orthorhombic Zr₃GaO (space group Cmcm), compare: mixture / BEEF-vdW against the same mixture relaxed again / formation energy from competing phases (BEEF-vdW) -1 meV atom⁻¹